{"compound": "PtPdSi", "space_group": "C2/m", "system": "(100) surface, 9.8 Å film", "method": "optB88-vdW", "remark": "doubtful: it includes the strain energy of another functional's geometry", "surface energy [J/m²]": 1.41}
{"compound": "strontium lead titanium oxide SrPbTi2O6", "space_group": "P4mm, #99", "system": "tantalum-on-titanium substitution, 25% Ta-doped", "method": "HSE06 hybrid DFT", "calculated widest gap near the Fermi level [eV]": 2.887, "calculated gap between filled and empty levels [eV]": 0.000, "experiment": "Pb0.5Sr0.5TiO3 (alloy): optical gap = 3.55 eV (film)"}
{"compound": "PbIBr", "system": "sheet", "method": "DFT-LDA", "ionization potential [eV]": 6.53}
{"compound": "GeSiO4", "space_group": "P-421m, #113", "method": "DFT (PBEsol)", "energy of formation [eV per atom]": -2.29}